First-principles data

Calculations on dichlorodimethylsilane adsorbed on OH-terminated amorphous HfO2 (6.7 OH nm⁻²) (slab cell with a surface area of 1.19 nm²) with r2SCAN+rVV10 (remark: not checked against measurements; includes a rearrangement of the surface; one patch of a glass that a learned potential made; the adsorbed molecule has a nearly broken bond) yield a molecular adsorption energy (negative if bound) of -0.88 eV.
With r2SCAN+rVV10, we obtain for the reaction Si-H* + Ru(PhEt)(Et-chd) → Si-Ru(Et-chd)(PhEt·H)* (Ru(PhEt)(Et-chd) = (1-ethyl-1,4-cyclohexadiene)(ethylbenzene)ruthenium) on α-cristobalite SiO2(101) slab with 4.9 Si-H terminations per nm² of surface (slab cell with a surface area of 1.63 nm²) (remark: not checked against measurements; the path runs on past a lower product) a reaction energy (from the separated reactants to the adsorbed products, with the surface annealed) of 0.51 eV.
Calculations on tricarbonyl(trimethylenemethane)ruthenium adsorbed on a full inhibitor layer of 1-hexene (bound by BuCHCH2 → C6H11* + ½ H2; 2.7 per nm²), less one molecule per cell, on clean (111) surface of copper (slab cell with a surface area of 1.48 nm²) with r2SCAN+rVV10 (remark: not checked against measurements; the inhibitors move aside, over an unknown barrier) yield a molecular adsorption energy (negative if bound) of -1.08 eV.
Calculations on Mo(CO)6 adsorbed on a full inhibitor layer of octylphosphonic acid (bound by OctPO3H2 → PC8H18O3* + ½ H2; 5.9 per nm²) on clean (110) surface of molybdenum (1.54 nm² surface unit cell, gas-phase pressure of 10 Pa) with transition-state theory on r2SCAN+rVV10 (remark: not checked against measurements; with estimated vibrations) yield a log10 of the equilibrium fractional coverage by the intact molecule, ignoring reactions (250 °C) of -9.7.
Calculations on (cyclopentadienyl)tris(dimethylamido)hafnium adsorbed on a full inhibitor layer of octylphosphonic acid (bound by OctPO3H2 → PC8H18O3* + ½ H2; 5.7 per nm²), less one molecule per cell, on clean (0001) surface of ruthenium (slab cell with a surface area of 1.57 nm²) with transition-state theory on optB88-vdW//r2SCAN+rVV10 (remark: not checked against measurements; the reference layer relaxed to a lower form; with estimated vibrations) yield a log10 of the rate constant of molecular desorption in s⁻¹ (150 °C) of 8.4, a log10 of the rate constant of molecular desorption in s⁻¹ (250 °C) of 10.5 and a log10 of the rate constant of molecular desorption in s⁻¹ (350 °C) of 11.8.
With transition-state theory on optB88-vdW//r2SCAN+rVV10, we obtain for the reaction MoO2Cl2 → MoOCl2* + O* at a full inhibitor layer of aniline (bound by aniline → C6H6N* + ½ H2; 3.5 per nm²) on 0.50 ML O/W(110) in the (2×1) phase (3-fold hollow sites) (1.70 nm² surface unit cell, gas-phase pressure of 10 Pa) (remark: not checked against measurements; from a constrained structure, not a true saddle; the product can fall back, so it assumes a further step that takes 1 s; the top may be a constrained point on the way into the layer; with estimated vibrations) a log10 of the net rate per site in s⁻¹, ignoring competing reactions (250 °C) of -11.6, a log10 of the net rate per site in s⁻¹, ignoring competing reactions (400 °C) of -12.1 and a log10 of the net rate per site in s⁻¹, ignoring competing reactions (550 °C) of -12.4.
Calculations on dicarbonyl(cyclopentadienyl)cobalt adsorbed on TiN(111) ending in a complete oxygen layer at the would-be nitrogen sites, with every third O atom bonded to H (slab cell with a surface area of 0.93 nm²) with transition-state theory on optB88-vdW//r2SCAN+rVV10 (remark: not checked against measurements) yield a Arrhenius activation energy of molecular desorption (250 °C) of 0.92 eV, a log10 of the rate constant of molecular desorption in s⁻¹ (150 °C) of 6.7, a log10 of the rate constant of molecular desorption in s⁻¹ (250 °C) of 8.8, a log10 of the rate constant of molecular desorption in s⁻¹ (350 °C) of 10.2 and a log10 of the rate constant of molecular desorption in s⁻¹ (450 °C) of 11.2.
Calculations on the reaction Ge-H* + MoO2Cl2 → Ge-Cl* + MoHO2Cl on hydrogen-passivated Si0.5Ge0.5(100)-(2×1) surface with a single H on every dimer atom (1.22 nm² surface unit cell, gas-phase pressure of 10 Pa) with transition-state theory on HSE06-D3(BJ)//r2SCAN+rVV10 (remark: r2SCAN+rVV10 missed its lab check on sticking probabilities; one random arrangement of the alloy) yield a Arrhenius activation energy of the reaction from the adsorbed state (250 °C) of 0.84 eV, a log10 of the rate constant of the reaction from the adsorbed state in s⁻¹ (250 °C) of 4.2, a log10 of the reverse rate constant in s⁻¹ (250 °C) of 9.5 and a log10 of the reaction probability per collision (250 °C) of -7.0.
Calculations on the reaction Mo(CO)6 → Mo(CO)5* + CO at a full inhibitor layer of trimethoxy(phenyl)silane (bound by SiPh(OMe)3 + H* → SiC8H11O2* + CH4O; 1.8 per nm²), less one molecule per cell, on amorphous Al2O3 with 7.2 OH per nm² (1.11 nm² cell) with ωB97M-V//r2SCAN+rVV10 (remark: not checked against measurements; one patch of a glass that a learned potential made; the slab has a lower form) yield a transition-state energy (relative to the separated reactants) of 0.34 eV, an activation barrier (from the adsorbed state) of 1.20 eV, a reaction energy (from the separated reactants to the adsorbed products) of -0.31 eV and a reaction energy (from the separated reactants to the separated products) of -0.25 eV.
Calculations on HfCl4 adsorbed on a full inhibitor layer of pinacolborane (bound by HBpin + H* → BC6H12O2* + H2; 1.7 per nm²), less one molecule per cell, on amorphous Si3N4 with 4.3 NH2 and 4.3 NH per nm² (1.16 nm² cell, gas at 10 Pa) with transition-state theory on rev-vdW-DF2//r2SCAN+rVV10 (remark: not checked against measurements; one patch of a glass that a learned potential made; the slab has a lower form; with estimated vibrations) yield a log10 of the equilibrium fractional coverage by the intact molecule, ignoring reactions (250 °C) of 0.0.